DFT results

RuY₂Ca, (110) surface slab, about 10 Å thick, orientation given in the ordered crystal's axes, with magnesium in place of the outermost calcium; HSE06; DOS within ~0.2 eV of E_F 0.701 states/eV per atom
W₃NbSe₆Te₂ [P3m1], neutral W antisite on the Te site (W_Te) (site 2 of 2), relative to the pure elements, supercell of 36 atoms; rVV10; formation energy 3.72 eV
GaPdLa₂ [P4/mmm]; r2SCAN; heat of formation -0.69 eV atom⁻¹
Nb₂Ta₆Ti [P-3m1]; MACE-MPA-0 (machine-learned potential); mean atomic volume 18.1 Å³ per atom
Ga₆NP₃As₂ [Pm], Zn replacing Ga (Zn_Ga) (site 5 of 6), 1 of 12 replaced; PBEsol; substitution energy 0.37 eV
AuAg [Imma], (001) surface, 12.1 Å film; MACE-MPA-0 (machine-learned potential); specific surface energy 0.83 J/m^2
TaPdZn2 [P4/mmm], (110) surface, 6.1 Å film; MS-PBEl (remark: doubtful: it includes the strain energy of another functional's geometry); specific surface energy 1.84 J/m^2
MgFeIr2 [Fm-3m], (110) surface, 4.3 Å film; r2SCAN; net magnetization 0.91 μB per atom
ZnHgMg₂S₄(100) [I-42m], 8.5 Å thick layer; WC; IP 5.22 eV
AgCaBa₄ [P4/mmm]; r2SCAN; heat of formation -0.06 eV atom⁻¹
Cd₈S₃O₂SeTe₂ [Pmm2]; r2SCAN (remark: doubtful: the cell and its end members may not have kept one structure); ΔH_mix relative to Cd₈S₅SeTe₂ (Pmm2) and Cd₈O₅SeTe₂ (Pmm2) 51.42 meV/atom
Pb3SnSe2Te2 [Cm]; HSE06; heat of formation -0.47 eV atom⁻¹
CuPtCoTi [Pmmm], Zn replacing Pt (Zn_Pt), 1 of 8 replaced; PBEsol; DOS within ~0.4 eV of E_F 0.626 states/eV per atom
VMo2O8 [P-3m1]; rev-vdW-DF2; mean atomic volume 14.9 Å³ per atom
chromium(II) bromide(001) [P4₂/mnm], 3.7 Å thick layer; vdW-DF-cx; largest single-site spin moment (m_max) 4.003 μ_B
Zn₃Cd₂S₂Te₃ [Cm]; HSE12s; calculated largest gap near E_F 0.998 eV; calculated E_LUMO − E_HOMO 0.998 eV
ordered PbS₀.₄Se₀.₆(100) [Immm], 8.5 Å thick layer; HSEsol; calculated band gap 1.67 eV
Cu₃BeS₄ [P-43m]; r2SCAN; DOS within ~0.4 eV of E_F 0.588 states/eV per atom; ΔH_mix relative to BeS (F-43m) and CuS (F-43m) 30.88 meV/atom
TaVWSi6 [Fmm2], (100) surface, 9.1 Å film; HSE06 (remark: doubtful: it includes the strain energy of another functional's geometry); specific surface energy 2.37 J/m^2
InMg₈ [I4/mmm]; r2SCAN; cell length a 9.500 Å; lattice parameter c 4.490 Å
Al₄Ga₄TeSe₃S₄ [P3m1]; LDA (remark: doubtful: it includes the strain energy of another functional's geometry); ΔH_mix relative to GaAlTeS (P3m1) and GaAlSeS (P3m1) 0.985 meV/atom
GaZn₂AuCa [Fmm2]; vdW-DF3-opt1; mean atomic volume 19.1 Å³ per atom
wurtzite MgS [P63mc], (11-20) surface, 18.1 Å film; HSE06; E_vac − E_CBM 2.66 eV
Sn₂Cs₂Cl₅I [Amm2]; PBEsol; calculated largest gap near E_F 0.971 eV; calculated E_LUMO − E_HOMO 0.971 eV
W₄TaGe₂Si₈ [I4/mmm], Al replacing Si (Al_Si) (site 2 of 4), 12.5% Al doping; r2SCAN; DOS within ~0.4 eV of E_F 0.226 states/eV per atom
Bi₂TlCl₇ [P-1], neutral vacant Tl site (Va_Tl), relative to the pure elements, supercell of 40 atoms; r2SCAN (remark: doubtful: it includes the strain energy of another functional's geometry); formation energy 3.34 eV
ordered InP₀.₅Sb₀.₅(010) [Cm], 4.4 Å thick layer; HISS+SOC; calculated direct band gap 2.432 eV
SrNiGa3 [I4mm], (100) surface, 10.7 Å film; LDA (remark: doubtful); DOS within ~0.2 eV of E_F 0.582 states/eV per atom
ZnAgHf, (11-20) surface slab, t ≈ 9 Å, outermost Ag atoms replaced with Au; r2SCAN; work function Φ 4.66 eV
Cd₄Mg₃S₆Se [Cm], As replacing S (As_S) (site 2 of 6), 1 of 12 replaced; HSE06 (remark: doubtful); calculated largest gap near E_F 1.307 eV
ordered Hf₂Ge₀.₅Si₀.₅(100) [I422], 6.5 Å thick layer; r2SCAN; specific surface energy 2.69 J/m^2
Al₅Mn₂Y [I4/mmm], neutral Y antisite on the Al site (Y_Al) (12-fold site), relative to the pure elements, supercell of 32 atoms; r2SCAN; formation energy 1.33 eV